First-principles data

| compound | space group | case | method | result |
|---|---|---|---|---|
| Al4W5 | P-3m1 | - | LDA (VWN) | N(E) within ~0.2 eV of EF 0.785 states/eV per atom |
| beta-dichromium nitride | P-31m | - | LDA (VWN) | N(E) within ~0.2 eV of EF 1.036 states/eV per atom |
| NbMo5 | P-3m1 | - | TM | N(E) within ~0.2 eV of EF 0.516 states/eV per atom |
| L10 NbIr | - | -1% uniaxial deformation along [001] | HSEsol | N(E) within ~0.2 eV of EF 0.606 states/eV per atom; Fermi-surface average of vF 8.373 10⁵ m/s |